Relaxed structures from a DFT study of Sb substituting for Si at the coincidence interface of tetragonal MoSi2(110) with O-terminated α-quartz SiO2(0001)

They can include metastable forms and reference structures, such as a clean host or a free molecule. Learned potentials proposed many of the starting structures, and made any amorphous part.

A slab (Mo47O84SbSi128, net moment 1.7 μB), relaxed in r2SCAN with the first 48 atoms held:
260
Lattice="13.5521 0 0 6.7438 11.755 0 0 0 35.76" pbc="T T F"
Si 11.735 5.017 15.068
Si 16.52 6.663 15.313
Si 7.005 3.799 15.428
Si 12.997 10.16 15.391
Si 10.858 0.272 15.528
Si 2.146 1.629 15.549
O 11.549 3.495 15.582
Si 7.978 8.313 15.636
O 16.354 5.294 16.173
O 13.618 8.91 16.209
O 2.365 0.235 16.319
O 11.591 6.006 16.345
O 16.378 7.924 16.29
O 7.434 2.557 16.372
O 6.739 5.064 16.422
O 17.234 10.795 16.534
O 12.468 11.173 16.567
O 11.331 1.356 16.683
O 1.94 2.75 16.739
O 8.478 7.139 16.692
O 7.2 9.367 16.652
Si 11.523 3.014 17.177
Si 16.282 5.297 17.862
Si 13.972 9.064 17.891
Si 16.12 10.508 17.946
Si 11.7 5.409 17.984
Si 7.162 2.565 18.054
Si 7.144 5.148 18.103
Si 9.457 6.569 18.131
Si 7.121 10.484 18.069
Si 11.685 10.558 18.084
Mo 9.457 11.721 18.245
Si 2.705 2.8 18.276
Mo 13.926 4.008 18.313
Mo 7.139 7.89 18.349
Mo 16.287 7.909 18.286
Mo 18.447 11.67 18.331
Mo 7.171 0.005 18.384
Mo 4.936 3.928 18.43
Mo 9.439 3.941 18.351
Si 13.987 6.564 18.393
Mo 11.673 7.933 18.424
Si 9.317 1.348 18.528
Si 4.974 1.372 18.454
Si 4.962 6.47 18.463
Si 9.544 9.224 18.472
Si 18.451 9.164 18.571
Si 13.327 1.708 18.715
O 4.018 2.941 6.504
O 4.984 1.684 6.69
O 13.779 0.623 6.863
O 8.922 5.311 6.886
O 5.432 7.738 6.85
O 11.013 8.507 6.966
O 15.116 11.377 7.111
O 15.074 5.351 7.188
O 7.627 11.167 7.711
Si 4.433 2.478 7.997
O 8.367 6.203 8.112
O 17.595 9.543 8.065
O 11.452 7.616 8.237
O 15.633 4.368 8.335
Si 5.094 8.264 8.332
Si 9.086 4.776 8.403
O 16.235 9.175 8.429
Si 13.546 0.545 8.461
Si 10.578 8.976 8.453
Si 15.376 10.636 8.485
Si 14.601 5.572 8.723
O 5.467 3.341 8.871
O 3.417 1.701 8.966
O 8.161 3.585 8.965
O 9.075 8.89 8.96
O 12.12 0.211 9.079
O 10.515 4.704 9.114
O 6.396 8.837 9.108
O 13.122 5.208 9.18
O 11.344 10.196 9.185
O 4.346 7.209 9.312
O 14.041 10.125 9.265
O 14.308 1.576 9.437
O 16.226 11.609 9.484
O 15.197 6.769 9.617
Si 6.768 3.547 9.797
Si 7.782 8.755 9.908
Si 11.769 5.091 10.047
Si 2.24 1.772 10.06
Si 12.687 10.221 10.106
Si 10.924 0.047 10.151
Si 16.657 7.014 10.31
O 6.631 4.961 10.568
O 7.83 7.364 10.734
O 6.85 2.329 10.849
O 2.297 3.211 10.776
O 11.478 6.483 10.826
O 7.869 10.002 10.945
O 10.854 1.418 10.999
O 12.666 11.584 10.987
O 2.453 0.58 11.142
O 11.972 3.878 11.106
O 3.409 5.647 11.137
O 12.579 8.938 11.088
O 17.999 10.538 11.128
O 16.55 8.273 11.333
Si 7.287 6.074 11.529
Si 6.499 1.089 11.808
Si 2.72 4.363 11.815
Si 12.04 7.62 11.831
Si 11.323 2.638 11.919
Si 8.5 11.107 11.93
Si 17.297 9.47 12.123
O 8.594 5.43 12.246
O 14.88 4.823 12.501
O 7.882 0.681 12.562
O 6.133 6.499 12.576
O 13.293 7.012 12.643
O 10.001 3.185 12.688
O 3.799 3.753 12.843
O 10.804 8.069 12.796
O 7.251 11.66 12.804
O 5.362 1.559 12.875
O 12.451 2.074 12.943
O 9.65 10.469 12.883
O 16.197 10.279 13.005
O 18.444 8.818 13.079
Si 9.337 4.507 13.334
Si 14.187 5.938 13.437
Si 15.329 11.479 13.646
Si 13.248 0.925 13.745
Si 4.568 2.669 13.743
Si 5.538 7.471 13.715
Si 10.365 9.305 13.743
O 10.549 5.351 14.017
O 15.357 6.734 14.196
O 8.23 4.088 14.431
O 13.206 5.15 14.447
O 11.713 9.812 14.478
O 14.146 10.862 14.54
O 12.171 0.048 14.615
O 9.581 0.608 14.608
O 4.424 6.691 14.582
O 6.829 7.838 14.638
O 14.325 1.654 14.709
O 3.458 1.943 14.671
O 5.636 3.469 14.653
O 9.279 8.839 14.869
Mo 1.567 1.971 20.508
Si 8.337 3.291 20.511
Si 12.815 3.396 20.532
Si 6.066 4.567 20.544
Si 10.571 4.592 20.457
Si 15.076 4.617 20.504
Si 10.584 7.222 20.544
Si 15.122 7.237 20.523
Si 8.28 8.501 20.545
Si 12.827 8.548 20.521
Si 8.319 11.128 20.501
Si 12.836 11.111 20.514
Si 17.316 11.126 20.496
Si 8.296 0.642 20.617
Si 3.797 0.654 20.557
Mo 6.053 1.975 20.63
Mo 10.599 1.964 20.602
Si 3.816 3.317 20.575
Mo 3.802 5.921 20.623
Mo 8.319 5.917 20.558
Mo 12.838 5.934 20.571
Si 6.077 7.205 20.585
Si 17.303 8.512 20.625
Mo 6.066 9.819 20.627
Mo 10.553 9.837 20.639
Mo 15.092 9.821 20.624
Si 12.837 0.568 20.679
Mo 2.674 0.045 22.842
Si 4.95 1.336 22.816
Si 9.479 1.341 22.799
Si 13.993 1.354 22.823
Si 2.667 2.642 22.803
Si 7.189 2.631 22.839
Si 11.708 2.643 22.845
Mo 4.932 3.942 22.847
Mo 9.453 3.939 22.815
Mo 13.969 3.94 22.807
Si 7.201 5.253 22.806
Si 11.711 5.262 22.79
Si 16.222 5.254 22.838
Si 4.916 6.546 22.818
Si 9.426 6.546 22.785
Si 13.948 6.564 22.773
Mo 11.697 7.868 22.833
Si 9.443 9.174 22.814
Si 13.965 9.185 22.802
Si 18.488 9.175 22.835
Si 7.18 10.464 22.846
Si 11.7 10.48 22.845
Si 16.201 10.471 22.811
Mo 7.206 0.031 22.869
Mo 11.726 0.028 22.852
Mo 7.179 7.863 22.854
Mo 16.221 7.865 22.855
Si 10.553 4.595 25.036
Si 15.104 7.241 25.039
Si 3.791 0.657 25.08
Si 8.323 0.689 25.134
Si 12.845 0.693 25.091
Mo 1.561 1.999 25.072
Mo 6.054 1.979 25.12
Mo 10.613 1.993 25.123
Si 3.812 3.295 25.142
Si 8.327 3.293 25.067
Si 6.037 4.57 25.094
Si 15.086 4.604 25.104
Mo 3.787 5.891 25.082
Mo 8.312 5.895 25.082
Mo 12.844 5.916 25.058
Si 6.048 7.197 25.12
Si 10.584 7.224 25.069
Si 8.309 8.492 25.095
Si 12.816 8.524 25.087
Si 17.368 8.527 25.095
Mo 6.03 9.828 25.116
Mo 10.558 9.818 25.08
Mo 15.086 9.838 25.097
Si 8.299 11.123 25.103
Si 12.83 11.143 25.15
Si 17.356 11.135 25.1
Si 12.828 3.31 25.172
Si 13.959 1.541 27.238
Mo 9.488 3.957 27.228
Si 11.633 5.255 27.195
Mo 7.211 0.06 27.34
Mo 11.779 0.076 27.338
Si 7.237 2.675 27.323
Mo 13.95 4.072 27.349
Si 7.114 5.199 27.302
Si 9.491 6.585 27.332
Si 13.995 6.67 27.251
Mo 7.144 7.792 27.268
Mo 11.731 7.82 27.274
Mo 16.25 7.979 27.252
Si 13.939 9.251 27.35
Si 16.222 10.66 27.308
Mo 9.333 11.724 27.288
Si 4.886 1.17 27.355
Si 2.696 2.468 27.353
Mo 4.92 3.88 27.377
Si 16.255 5.463 27.38
Si 4.917 6.532 27.402
Si 9.485 9.12 27.36
Si 7.216 10.242 27.366
Si 11.604 10.403 27.387
Si 9.499 1.401 27.466
Mo 18.439 9.179 27.583
Mo 11.691 2.68 27.677
Si 0.408 0.104 29.068
Si 2.641 3.946 29.099
Si 12.824 5.821 29.144
Si 5.994 2.048 29.195
Si 15.517 9.424 29.24
Sb 8.321 5.843 29.463

A slab (Mo47O84SbSi128, net moment 2.3 μB), relaxed in r2SCAN with the first 48 atoms held:
260
Lattice="13.5521 0 0 6.7438 11.755 0 0 0 35.76" pbc="T T F"
Si 11.735 5.017 15.068
Si 16.52 6.663 15.313
Si 7.005 3.799 15.428
Si 12.997 10.16 15.391
Si 10.858 0.272 15.528
Si 2.146 1.629 15.549
O 11.549 3.495 15.582
Si 7.978 8.313 15.636
O 16.354 5.294 16.173
O 13.618 8.91 16.209
O 2.365 0.235 16.319
O 11.591 6.006 16.345
O 16.378 7.924 16.29
O 7.434 2.557 16.372
O 6.739 5.064 16.422
O 17.234 10.795 16.534
O 12.468 11.173 16.567
O 11.331 1.356 16.683
O 1.94 2.75 16.739
O 8.478 7.139 16.692
O 7.2 9.367 16.652
Si 11.523 3.014 17.177
Si 16.282 5.297 17.862
Si 13.972 9.064 17.891
Si 16.12 10.508 17.946
Si 11.7 5.409 17.984
Si 7.162 2.565 18.054
Si 7.144 5.148 18.103
Si 9.457 6.569 18.131
Si 7.121 10.484 18.069
Si 11.685 10.558 18.084
Mo 9.457 11.721 18.245
Si 2.705 2.8 18.276
Mo 13.926 4.008 18.313
Mo 7.139 7.89 18.349
Mo 16.287 7.909 18.286
Mo 18.447 11.67 18.331
Mo 7.171 0.005 18.384
Mo 4.936 3.928 18.43
Mo 9.439 3.941 18.351
Si 13.987 6.564 18.393
Mo 11.673 7.933 18.424
Si 9.317 1.348 18.528
Si 4.974 1.372 18.454
Si 4.962 6.47 18.463
Si 9.544 9.224 18.472
Si 18.451 9.164 18.571
Si 13.327 1.708 18.715
O 4.02 2.941 6.504
O 4.988 1.686 6.692
O 5.431 7.737 6.85
O 13.777 0.626 6.863
O 8.917 5.318 6.889
O 11.01 8.511 6.963
O 15.119 11.376 7.109
O 15.072 5.353 7.186
O 7.625 11.169 7.709
Si 4.433 2.479 7.997
O 8.363 6.207 8.117
O 17.595 9.544 8.064
O 11.449 7.617 8.232
O 15.631 4.367 8.33
Si 5.094 8.264 8.332
Si 9.084 4.779 8.404
O 16.236 9.176 8.43
Si 13.545 0.547 8.461
Si 10.578 8.978 8.451
Si 15.377 10.636 8.484
Si 14.601 5.572 8.722
O 5.464 3.344 8.873
O 3.416 1.7 8.965
O 8.16 3.586 8.964
O 9.075 8.894 8.959
O 12.119 0.212 9.079
O 10.513 4.706 9.113
O 6.396 8.837 9.107
O 13.121 5.207 9.18
O 11.345 10.197 9.184
O 4.347 7.209 9.312
O 14.042 10.125 9.262
O 14.308 1.576 9.437
O 16.226 11.61 9.483
O 15.198 6.767 9.617
Si 6.767 3.549 9.797
Si 7.783 8.756 9.907
Si 11.768 5.092 10.046
Si 2.24 1.772 10.06
Si 12.688 10.222 10.106
Si 10.924 0.047 10.151
Si 16.658 7.013 10.31
O 6.631 4.962 10.569
O 7.831 7.365 10.733
O 6.849 2.33 10.848
O 2.297 3.212 10.774
O 11.479 6.484 10.825
O 7.869 10.003 10.945
O 10.853 1.417 10.999
O 12.669 11.584 10.986
O 2.453 0.58 11.142
O 11.97 3.878 11.105
O 3.411 5.647 11.137
O 12.581 8.938 11.087
O 17.998 10.538 11.128
O 16.549 8.272 11.332
Si 7.287 6.076 11.529
Si 6.499 1.089 11.808
Si 2.72 4.363 11.815
Si 12.041 7.621 11.83
Si 11.323 2.639 11.918
Si 8.5 11.107 11.93
Si 17.296 9.47 12.122
O 8.595 5.432 12.246
O 14.88 4.824 12.501
O 7.882 0.682 12.562
O 6.133 6.501 12.575
O 13.293 7.013 12.643
O 10 3.187 12.686
O 3.799 3.752 12.842
O 10.805 8.071 12.795
O 7.25 11.662 12.802
O 5.363 1.558 12.875
O 12.45 2.075 12.943
O 9.649 10.469 12.884
O 16.196 10.279 13.004
O 18.442 8.819 13.08
Si 9.336 4.508 13.334
Si 14.187 5.938 13.437
Si 15.329 11.479 13.645
Si 13.247 0.926 13.744
Si 4.568 2.668 13.742
Si 5.538 7.472 13.715
Si 10.365 9.305 13.742
O 10.548 5.352 14.018
O 15.357 6.735 14.196
O 8.23 4.089 14.431
O 13.205 5.151 14.446
O 11.713 9.812 14.477
O 14.146 10.862 14.54
O 12.172 0.049 14.615
O 9.581 0.607 14.607
O 4.425 6.691 14.582
O 6.829 7.839 14.638
O 14.325 1.654 14.709
O 3.458 1.943 14.67
O 5.636 3.469 14.653
O 9.279 8.839 14.869
Mo 1.565 1.972 20.506
Si 8.338 3.29 20.516
Si 12.809 3.395 20.529
Si 6.067 4.567 20.539
Si 10.57 4.592 20.462
Si 15.077 4.618 20.496
Mo 8.318 5.918 20.549
Si 10.585 7.221 20.542
Si 15.122 7.239 20.525
Si 8.28 8.503 20.544
Si 12.83 8.549 20.52
Si 8.316 11.127 20.503
Si 12.838 11.112 20.516
Si 17.315 11.126 20.502
Si 8.3 0.644 20.623
Si 3.797 0.654 20.557
Mo 6.055 1.974 20.628
Mo 10.597 1.962 20.606
Si 3.815 3.316 20.571
Mo 3.803 5.922 20.617
Mo 12.838 5.934 20.57
Si 6.076 7.207 20.584
Si 17.302 8.513 20.63
Mo 6.063 9.819 20.629
Mo 10.554 9.837 20.638
Mo 15.094 9.823 20.625
Si 12.836 0.568 20.681
Mo 2.671 0.044 22.837
Si 4.951 1.334 22.81
Si 9.478 1.342 22.834
Si 13.989 1.349 22.826
Si 2.663 2.64 22.797
Si 7.195 2.631 22.845
Si 11.7 2.643 22.848
Mo 4.93 3.942 22.834
Mo 13.966 3.94 22.795
Mo 9.452 3.95 22.812
Si 7.203 5.254 22.791
Si 11.71 5.263 22.805
Si 16.224 5.257 22.822
Si 4.915 6.55 22.812
Si 9.428 6.546 22.772
Si 13.95 6.566 22.776
Mo 7.179 7.864 22.85
Mo 11.7 7.868 22.825
Si 9.441 9.176 22.811
Si 13.967 9.183 22.801
Si 18.485 9.175 22.848
Si 11.701 10.481 22.845
Si 16.202 10.469 22.823
Mo 7.209 0.03 22.877
Mo 11.729 0.022 22.86
Mo 16.219 7.865 22.859
Si 7.176 10.46 22.857
Si 15.101 4.611 25.04
Si 10.592 7.225 25.044
Si 3.792 0.655 25.069
Si 12.82 0.681 25.112
Mo 1.562 1.984 25.069
Mo 6.048 1.98 25.109
Mo 10.591 1.998 25.062
Si 3.808 3.287 25.126
Si 8.357 3.295 25.093
Si 12.821 3.298 25.116
Si 6.035 4.567 25.056
Si 10.563 4.578 25.077
Mo 3.786 5.888 25.067
Mo 8.312 5.899 25.061
Mo 12.857 5.908 25.063
Si 6.043 7.197 25.116
Si 15.089 7.231 25.062
Si 8.31 8.487 25.097
Si 12.822 8.517 25.084
Si 17.372 8.529 25.125
Mo 6.038 9.802 25.131
Mo 10.556 9.824 25.071
Mo 15.084 9.825 25.111
Si 8.295 11.12 25.11
Si 12.838 11.14 25.145
Si 17.36 11.162 25.118
Si 8.329 0.693 25.166
Si 13.85 1.516 27.194
Mo 13.984 4.003 27.247
Si 7.091 5.205 27.215
Si 11.642 5.309 27.229
Mo 11.713 7.866 27.225
Si 4.878 1.183 27.325
Si 2.647 2.459 27.348
Si 7.191 2.721 27.252
Mo 4.902 3.881 27.35
Mo 9.423 4.084 27.31
Si 16.214 5.445 27.329
Si 9.48 6.629 27.262
Mo 7.16 7.739 27.3
Mo 16.242 7.961 27.259
Si 9.506 9.139 27.347
Si 16.242 10.582 27.26
Mo 9.34 11.718 27.293
Mo 7.211 0.066 27.381
Si 4.88 6.53 27.382
Si 13.927 6.592 27.435
Si 13.927 9.232 27.364
Si 7.214 10.207 27.37
Si 11.633 10.429 27.364
Mo 18.574 11.699 27.361
Mo 18.428 9.155 27.74
Sb 9.642 1.474 28.09
Mo 11.931 3.049 28.28
Si 0.483 0.1 29.034
Si 2.64 3.954 29.075
Si 8.303 5.837 29.115
Si 6.002 2.083 29.153
Si 15.523 9.41 29.239
Si 12.891 5.213 29.313

A slab (Mo47O84Si129, net moment 1.5 μB), relaxed in r2SCAN with the first 48 atoms held:
260
Lattice="13.5521 0 0 6.7438 11.755 0 0 0 35.76" pbc="T T F"
Si 11.735 5.017 15.068
Si 16.52 6.663 15.313
Si 7.005 3.799 15.428
Si 12.997 10.16 15.391
Si 10.858 0.272 15.528
Si 2.146 1.629 15.549
O 11.549 3.495 15.582
Si 7.978 8.313 15.636
O 16.354 5.294 16.173
O 13.618 8.91 16.209
O 2.365 0.235 16.319
O 11.591 6.006 16.345
O 16.378 7.924 16.29
O 7.434 2.557 16.372
O 6.739 5.064 16.422
O 17.234 10.795 16.534
O 12.468 11.173 16.567
O 11.331 1.356 16.683
O 1.94 2.75 16.739
O 8.478 7.139 16.692
O 7.2 9.367 16.652
Si 11.523 3.014 17.177
Si 16.282 5.297 17.862
Si 13.972 9.064 17.891
Si 16.12 10.508 17.946
Si 11.7 5.409 17.984
Si 7.162 2.565 18.054
Si 7.144 5.148 18.103
Si 9.457 6.569 18.131
Si 7.121 10.484 18.069
Si 11.685 10.558 18.084
Mo 9.457 11.721 18.245
Si 2.705 2.8 18.276
Mo 13.926 4.008 18.313
Mo 7.139 7.89 18.349
Mo 16.287 7.909 18.286
Mo 18.447 11.67 18.331
Mo 7.171 0.005 18.384
Mo 4.936 3.928 18.43
Mo 9.439 3.941 18.351
Si 13.987 6.564 18.393
Mo 11.673 7.933 18.424
Si 9.317 1.348 18.528
Si 4.974 1.372 18.454
Si 4.962 6.47 18.463
Si 9.544 9.224 18.472
Si 18.451 9.164 18.571
Si 13.327 1.708 18.715
O 4.032 2.925 6.503
O 4.997 1.668 6.702
O 13.783 0.616 6.866
O 8.921 5.301 6.889
O 5.435 7.735 6.85
O 11.013 8.507 6.965
O 15.123 11.377 7.111
O 15.068 5.36 7.184
O 7.63 11.163 7.716
Si 4.437 2.468 8.001
O 8.367 6.195 8.114
O 17.594 9.539 8.066
O 11.453 7.612 8.233
O 15.631 4.37 8.323
Si 5.093 8.259 8.332
Si 9.086 4.768 8.407
O 16.233 9.171 8.426
Si 13.545 0.54 8.463
Si 10.577 8.97 8.453
Si 15.377 10.632 8.485
Si 14.599 5.571 8.721
O 5.465 3.334 8.879
O 3.413 1.696 8.966
O 8.161 3.577 8.97
O 9.074 8.88 8.959
O 12.117 0.205 9.076
O 10.515 4.696 9.116
O 6.393 8.831 9.111
O 13.121 5.203 9.181
O 11.34 10.19 9.188
O 4.343 7.203 9.309
O 14.038 10.123 9.258
O 14.304 1.572 9.44
O 16.224 11.603 9.487
O 15.194 6.765 9.62
Si 6.766 3.546 9.802
Si 7.782 8.754 9.908
Si 11.769 5.09 10.048
Si 2.237 1.772 10.061
Si 12.687 10.219 10.105
Si 10.923 0.046 10.151
Si 16.656 7.013 10.311
O 6.632 4.964 10.564
O 7.83 7.369 10.745
O 2.293 3.217 10.767
O 11.477 6.486 10.82
O 6.847 2.333 10.86
O 7.87 10.01 10.936
O 10.854 1.424 10.989
O 12.669 11.584 10.981
O 2.451 0.587 11.15
O 11.972 3.882 11.114
O 3.408 5.65 11.143
O 12.584 8.938 11.091
O 18 10.544 11.135
O 16.551 8.276 11.327
Si 7.29 6.072 11.53
Si 6.502 1.084 11.811
Si 2.724 4.359 11.814
Si 12.045 7.617 11.829
Si 11.325 2.637 11.918
Si 8.502 11.106 11.929
Si 17.299 9.469 12.123
O 8.598 5.423 12.241
O 14.889 4.811 12.515
O 7.888 0.672 12.556
O 6.136 6.489 12.582
O 13.299 7.001 12.632
O 10.004 3.179 12.692
O 3.811 3.739 12.827
O 10.812 8.063 12.8
O 7.256 11.651 12.812
O 5.37 1.544 12.887
O 12.454 2.065 12.937
O 9.655 10.461 12.874
O 16.2 10.272 13.012
O 18.448 8.812 13.074
Si 9.338 4.504 13.334
Si 14.19 5.933 13.438
Si 15.331 11.475 13.646
Si 13.25 0.92 13.745
Si 4.573 2.662 13.742
Si 5.54 7.467 13.715
Si 10.367 9.301 13.741
O 10.549 5.35 14.017
O 15.356 6.737 14.197
O 8.229 4.088 14.43
O 13.206 5.151 14.448
O 11.713 9.811 14.479
O 14.146 10.862 14.539
O 12.172 0.046 14.616
O 9.581 0.607 14.607
O 4.424 6.689 14.581
O 6.829 7.837 14.639
O 14.324 1.653 14.71
O 3.456 1.944 14.669
O 5.636 3.468 14.654
O 9.278 8.839 14.866
Mo 1.567 1.972 20.508
Si 8.337 3.293 20.508
Si 12.816 3.395 20.533
Si 6.065 4.569 20.543
Si 10.572 4.593 20.456
Si 15.079 4.616 20.506
Si 10.585 7.222 20.544
Si 15.124 7.236 20.526
Si 8.279 8.502 20.545
Si 12.829 8.548 20.522
Si 8.316 11.128 20.501
Si 12.838 11.11 20.512
Si 17.318 11.126 20.503
Si 8.299 0.642 20.616
Si 3.796 0.655 20.554
Mo 6.054 1.977 20.625
Mo 10.6 1.963 20.597
Si 3.813 3.316 20.578
Mo 3.802 5.922 20.625
Mo 8.318 5.919 20.552
Mo 12.84 5.933 20.569
Si 6.075 7.207 20.588
Si 17.305 8.512 20.628
Mo 6.064 9.819 20.627
Mo 10.553 9.836 20.636
Mo 15.095 9.82 20.627
Si 12.836 0.567 20.683
Mo 2.674 0.042 22.832
Si 4.951 1.335 22.804
Si 9.483 1.342 22.796
Si 13.992 1.35 22.828
Si 2.663 2.637 22.826
Si 7.19 2.634 22.828
Si 11.709 2.643 22.841
Mo 4.93 3.941 22.844
Mo 9.455 3.944 22.808
Mo 13.968 3.939 22.807
Si 7.199 5.259 22.798
Si 11.711 5.261 22.787
Si 16.225 5.251 22.843
Si 4.915 6.549 22.826
Si 9.425 6.55 22.778
Si 13.95 6.56 22.774
Mo 11.703 7.864 22.828
Si 9.44 9.173 22.811
Si 13.97 9.183 22.808
Si 18.488 9.177 22.846
Si 11.705 10.478 22.835
Si 16.206 10.471 22.825
Mo 7.209 0.032 22.86
Mo 11.721 0.033 22.858
Mo 7.178 7.863 22.853
Mo 16.224 7.864 22.861
Si 7.176 10.463 22.857
Si 8.331 3.311 25.049
Si 10.555 4.605 25.037
Si 15.104 7.218 25.024
Si 3.788 0.646 25.06
Si 8.333 0.688 25.118
Si 12.859 0.7 25.107
Mo 1.553 1.99 25.085
Mo 6.06 1.979 25.097
Mo 10.605 2.021 25.116
Si 6.038 4.575 25.084
Si 15.086 4.582 25.12
Mo 3.788 5.886 25.092
Mo 8.308 5.909 25.066
Mo 12.845 5.912 25.064
Si 6.046 7.219 25.141
Si 10.59 7.227 25.064
Si 8.31 8.498 25.106
Si 12.825 8.522 25.096
Si 17.375 8.545 25.134
Mo 6.048 9.828 25.097
Mo 10.572 9.807 25.055
Mo 15.089 9.832 25.097
Si 8.296 11.118 25.09
Si 12.836 11.139 25.131
Si 17.358 11.129 25.139
Si 3.81 3.282 25.153
Si 12.845 3.3 25.155
Si 11.628 5.247 27.204
Mo 9.394 11.695 27.216
Mo 7.196 0.094 27.323
Mo 11.72 0.091 27.328
Si 4.873 1.186 27.294
Si 7.241 2.684 27.258
Mo 9.444 4.004 27.253
Si 7.125 5.198 27.282
Si 9.489 6.625 27.302
Si 13.996 6.634 27.252
Mo 7.18 7.802 27.324
Mo 11.745 7.811 27.278
Mo 16.231 7.906 27.256
Si 9.489 9.148 27.329
Si 11.644 10.395 27.348
Si 14.004 1.314 27.45
Si 9.481 1.436 27.448
Si 2.643 2.418 27.395
Mo 4.932 3.864 27.374
Mo 13.948 4.014 27.356
Si 16.246 5.417 27.373
Si 4.909 6.522 27.397
Si 13.989 9.245 27.366
Si 7.14 10.42 27.356
Si 16.178 10.621 27.422
Mo 11.75 2.66 27.582
Mo 18.461 9.142 27.726
Si 6.055 1.979 29.129
Si 2.695 3.931 29.112
Si 12.819 5.786 29.144
Si 8.316 5.872 29.165
Si 16.233 9.146 29.399
Si 17.88 10.765 29.542
